amorphous Si58Al42 oxide | r2SCAN+rVV10 (remark: a learned potential made the glass; this method failed its lab check; its conductivities tend to be low) | Allen-Feldman thermal conductivity at 600 K 1.14 W/(m K)
a-Ge44Si26Se30 | r2SCAN+rVV10 (remark: a learned potential made the glass; this method failed its lab check; its conductivities tend to be low) | Allen-Feldman thermal conductivity at 100 K 0.215 W/(m K) | Allen-Feldman thermal conductivity at 150 K 0.238 W/(m K) | Allen-Feldman thermal conductivity at 200 K 0.248 W/(m K) | Allen-Feldman thermal conductivity at 250 K 0.253 W/(m K) | Allen-Feldman thermal conductivity at 400 K 0.259 W/(m K) | Allen-Feldman thermal conductivity at 500 K 0.261 W/(m K)
a-Sb44Te56 | r2SCAN+rVV10 (remark: a learned potential made the glass; this method failed its lab check; its conductivities tend to be low) | Allen-Feldman thermal conductivity at 600 K 0.166 W/(m K)
amorphous In20As8Te72 | r2SCAN+rVV10 (remark: a learned potential made the glass; this method failed its lab check; its conductivities tend to be low) | Allen-Feldman thermal conductivity at 100 K 0.127 W/(m K) | Allen-Feldman thermal conductivity at 150 K 0.132 W/(m K) | Allen-Feldman thermal conductivity at 200 K 0.134 W/(m K) | Allen-Feldman thermal conductivity at 250 K 0.135 W/(m K) | Allen-Feldman thermal conductivity at 400 K 0.136 W/(m K) | Allen-Feldman thermal conductivity at 500 K 0.136 W/(m K)
amorphous 65.6SnO2–26.9GeO2–7.5In2O3 (mol%) | r2SCAN+rVV10 (remark: a learned potential made the glass; this method failed its lab check; its conductivities tend to be low) | Allen-Feldman thermal conductivity at 600 K 0.905 W/(m K)
amorphous 72SnO2–28SiO2 (mol%) | r2SCAN+rVV10 (remark: a learned potential made the glass; this method failed its lab check; its conductivities tend to be low) | Allen-Feldman thermal conductivity at 100 K 0.355 W/(m K) | Allen-Feldman thermal conductivity at 150 K 0.462 W/(m K) | Allen-Feldman thermal conductivity at 200 K 0.534 W/(m K) | Allen-Feldman thermal conductivity at 250 K 0.584 W/(m K) | Allen-Feldman thermal conductivity at 400 K 0.664 W/(m K) | Allen-Feldman thermal conductivity at 500 K 0.690 W/(m K)
amorphous Sb36Ge34Te30 | r2SCAN+rVV10 (remark: a learned potential made the glass; this method failed its lab check; its conductivities tend to be low) | Allen-Feldman thermal conductivity at 600 K 0.168 W/(m K)
a-C81H19 (2.298 g/cm3) | r2SCAN+rVV10 (remark: a learned potential made the glass; this method failed its lab check; its conductivities tend to be low) | Allen-Feldman thermal conductivity at 600 K 2.35 W/(m K)
a-Si45N21C18H16 (2.093 g/cm3) | r2SCAN+rVV10 (remark: a learned potential made the glass; this method failed its lab check; its conductivities tend to be low) | Allen-Feldman thermal conductivity at 600 K 0.869 W/(m K)
amorphous La oxynitride with 13% N | r2SCAN+rVV10 (remark: a learned potential made the glass; this method failed its lab check; its conductivities tend to be low) | Allen-Feldman thermal conductivity at 100 K 0.441 W/(m K) | Allen-Feldman thermal conductivity at 150 K 0.560 W/(m K) | Allen-Feldman thermal conductivity at 200 K 0.632 W/(m K) | Allen-Feldman thermal conductivity at 250 K 0.677 W/(m K) | Allen-Feldman thermal conductivity at 400 K 0.738 W/(m K) | Allen-Feldman thermal conductivity at 500 K 0.755 W/(m K)
amorphous Si73Zr20Ca7 oxynitride with 42% N | r2SCAN+rVV10 (remark: a learned potential made the glass; this method failed its lab check; its conductivities tend to be low) | Allen-Feldman thermal conductivity at 100 K 0.389 W/(m K) | Allen-Feldman thermal conductivity at 150 K 0.565 W/(m K) | Allen-Feldman thermal conductivity at 200 K 0.694 W/(m K) | Allen-Feldman thermal conductivity at 250 K 0.790 W/(m K) | Allen-Feldman thermal conductivity at 400 K 0.964 W/(m K) | Allen-Feldman thermal conductivity at 500 K 1.03 W/(m K)
a-Sb33S67 | r2SCAN+rVV10 (remark: a learned potential made the glass; this method failed its lab check; its conductivities tend to be low) | Allen-Feldman thermal conductivity at 600 K 0.203 W/(m K)
amorphous Si85Al15 oxide | r2SCAN+rVV10 (remark: a learned potential made the glass; this method failed its lab check; its conductivities tend to be low) | Allen-Feldman thermal conductivity at 600 K 1.15 W/(m K)
a-Si0.87Al0.13O1.766N0.113 | r2SCAN+rVV10 (remark: a learned potential made the glass; this method failed its lab check; its conductivities tend to be low) | Allen-Feldman thermal conductivity at 100 K 0.450 W/(m K) | Allen-Feldman thermal conductivity at 150 K 0.643 W/(m K) | Allen-Feldman thermal conductivity at 200 K 0.780 W/(m K) | Allen-Feldman thermal conductivity at 250 K 0.880 W/(m K) | Allen-Feldman thermal conductivity at 400 K 1.06 W/(m K) | Allen-Feldman thermal conductivity at 500 K 1.12 W/(m K)
amorphous 40.8B2O3–25.4GeO2–25.4SiO2–8.5ZnO (mol%) | r2SCAN+rVV10 (remark: a learned potential made the glass; the cells have voids; this method failed its lab check; its conductivities tend to be low) | Allen-Feldman thermal conductivity at 100 K 0.291 W/(m K) | Allen-Feldman thermal conductivity at 150 K 0.369 W/(m K) | Allen-Feldman thermal conductivity at 200 K 0.422 W/(m K) | Allen-Feldman thermal conductivity at 250 K 0.462 W/(m K) | Allen-Feldman thermal conductivity at 400 K 0.546 W/(m K) | Allen-Feldman thermal conductivity at 500 K 0.585 W/(m K)
amorphous 95.8HfO2–4.2La2O3 (mol%) | r2SCAN+rVV10 (remark: a learned potential made the glass; this method failed its lab check; its conductivities tend to be low) | Allen-Feldman thermal conductivity at 600 K 1.00 W/(m K)
amorphous Ti45Nb40Sc10Zr5 oxide | r2SCAN+rVV10 (remark: a learned potential made the glass; this method failed its lab check; its conductivities tend to be low) | Allen-Feldman thermal conductivity at 100 K 0.465 W/(m K) | Allen-Feldman thermal conductivity at 150 K 0.661 W/(m K) | Allen-Feldman thermal conductivity at 200 K 0.802 W/(m K) | Allen-Feldman thermal conductivity at 250 K 0.903 W/(m K) | Allen-Feldman thermal conductivity at 400 K 1.07 W/(m K) | Allen-Feldman thermal conductivity at 500 K 1.13 W/(m K)
non-crystalline InGaZnO4 | r2SCAN+rVV10 (remark: a learned potential made the glass; this method failed its lab check; its conductivities tend to be low) | Allen-Feldman thermal conductivity at 600 K 0.876 W/(m K)
amorphous 30.2Ta2O5–56.1HfO2–13.7Al2O3 (mol%) | r2SCAN+rVV10 (remark: a learned potential made the glass; this method failed its lab check; its conductivities tend to be low) | Allen-Feldman thermal conductivity at 600 K 0.889 W/(m K)
a-Hf0.49Al0.29Zr0.22O0.833N0.681 | r2SCAN+rVV10 (remark: a learned potential made the glass; this method failed its lab check; its conductivities tend to be low) | Allen-Feldman thermal conductivity at 600 K 0.979 W/(m K)
a-C37Si32N31 (2.604 g/cm3) | r2SCAN+rVV10 (remark: a learned potential made the glass; this method failed its lab check; its conductivities tend to be low) | Allen-Feldman thermal conductivity at 100 K 0.459 W/(m K) | Allen-Feldman thermal conductivity at 150 K 0.746 W/(m K) | Allen-Feldman thermal conductivity at 200 K 0.965 W/(m K) | Allen-Feldman thermal conductivity at 250 K 1.12 W/(m K) | Allen-Feldman thermal conductivity at 400 K 1.39 W/(m K) | Allen-Feldman thermal conductivity at 500 K 1.47 W/(m K)
amorphous Si56H29N15 at 2.368 g/cm³ | r2SCAN+rVV10 (remark: a learned potential made the glass; this method failed its lab check; its conductivities tend to be low) | Allen-Feldman thermal conductivity at 100 K 0.360 W/(m K) | Allen-Feldman thermal conductivity at 150 K 0.481 W/(m K) | Allen-Feldman thermal conductivity at 200 K 0.557 W/(m K) | Allen-Feldman thermal conductivity at 250 K 0.608 W/(m K) | Allen-Feldman thermal conductivity at 400 K 0.687 W/(m K) | Allen-Feldman thermal conductivity at 500 K 0.712 W/(m K)
amorphous 82.7HfO2–12.6BaO–4.7Al2O3 (mol%) | r2SCAN+rVV10 (remark: a learned potential made the glass; this method failed its lab check; its conductivities tend to be low) | Allen-Feldman thermal conductivity at 600 K 0.858 W/(m K)
amorphous Si23As11Se58Te8 | r2SCAN+rVV10 (remark: a learned potential made the glass; this method failed its lab check; its conductivities tend to be low) | Allen-Feldman thermal conductivity at 600 K 0.134 W/(m K)
a-Sb47Se53 | r2SCAN+rVV10 (remark: a learned potential made the glass; this method failed its lab check; its conductivities tend to be low) | Allen-Feldman thermal conductivity at 600 K 0.178 W/(m K)
amorphous Ti13Te87 oxide | r2SCAN+rVV10 (remark: a learned potential made the glass; this method failed its lab check; its conductivities tend to be low) | Allen-Feldman thermal conductivity at 100 K 0.316 W/(m K) | Allen-Feldman thermal conductivity at 150 K 0.413 W/(m K) | Allen-Feldman thermal conductivity at 200 K 0.482 W/(m K) | Allen-Feldman thermal conductivity at 250 K 0.532 W/(m K) | Allen-Feldman thermal conductivity at 400 K 0.614 W/(m K) | Allen-Feldman thermal conductivity at 500 K 0.639 W/(m K)
amorphous 22.4PbO–8.8Al2O3–8.8La2O3–60TeO2 (mol%) | r2SCAN+rVV10 (remark: a learned potential made the glass; this method failed its lab check; its conductivities tend to be low) | Allen-Feldman thermal conductivity at 600 K 0.507 W/(m K)
amorphous 61.3Ga2O3–27.4Al2O3–11.3SnO2 (mol%) | r2SCAN+rVV10 (remark: a learned potential made the glass; this method failed its lab check; its conductivities tend to be low) | Allen-Feldman thermal conductivity at 600 K 1.14 W/(m K)
amorphous Al60Y26Si14 oxynitride with 32% N | r2SCAN+rVV10 (remark: a learned potential made the glass; this method failed its lab check; its conductivities tend to be low) | Allen-Feldman thermal conductivity at 600 K 1.25 W/(m K)
a-Ge42S35Se23 | r2SCAN+rVV10 (remark: a learned potential made the glass; this method failed its lab check; its conductivities tend to be low) | Allen-Feldman thermal conductivity at 100 K 0.169 W/(m K) | Allen-Feldman thermal conductivity at 150 K 0.185 W/(m K) | Allen-Feldman thermal conductivity at 200 K 0.193 W/(m K) | Allen-Feldman thermal conductivity at 250 K 0.197 W/(m K) | Allen-Feldman thermal conductivity at 400 K 0.202 W/(m K) | Allen-Feldman thermal conductivity at 500 K 0.203 W/(m K)
amorphous 49.3Al2O3–50.7ZrO2 (mol%) | r2SCAN+rVV10 (remark: a learned potential made the glass; this method failed its lab check; its conductivities tend to be low) | Allen-Feldman thermal conductivity at 100 K 0.464 W/(m K) | Allen-Feldman thermal conductivity at 150 K 0.711 W/(m K) | Allen-Feldman thermal conductivity at 200 K 0.902 W/(m K) | Allen-Feldman thermal conductivity at 250 K 1.04 W/(m K) | Allen-Feldman thermal conductivity at 400 K 1.28 W/(m K) | Allen-Feldman thermal conductivity at 500 K 1.36 W/(m K)
a-Ge48Te37S15 | r2SCAN+rVV10 (remark: a learned potential made the glass; this method failed its lab check; its conductivities tend to be low) | Allen-Feldman thermal conductivity at 600 K 0.181 W/(m K)